First-principles data

| Crystal | Case | Method | Remark | Result |
|---|---|---|---|---|
| PhEt adsorbed on Mo(111) | PhEt: ethylbenzene | rev-vdW-DF2 | - | minimum bond length from adsorbed-species carbon to surface molybdenum 2.28 Å; minimum bond length from adsorbed-species hydrogen to surface molybdenum 2.10 Å; r_max(C–C), adsorbate-internal bonds 1.52 Å; internal C-H bond length of the adsorbate 1.16 Å |
| Hf(MeCp)2Me(OMe) adsorbed on bare β-Mo2N(001) | 0.69 intact molecules per nm² | r2SCAN+rVV10 | partly dissociated, with a bond stretched by over 18%; the surface is metastable, as it has a lower form; at best metastable, as a reacted form is lower in r2SCAN+rVV10 | min. d(C–Mo), adsorbate C to surface Mo 2.33 Å; min. d(O–Mo), adsorbate O to surface Mo 2.13 Å; min. d(Hf–N), adsorbate Hf to surface N 2.13 Å; min. d(H–Mo), adsorbate H to surface Mo 2.02 Å; maximum adsorption-induced Hf–C bond length change 1.198 Å; maximum adsorption-induced Hf–O bond length change 0.172 Å |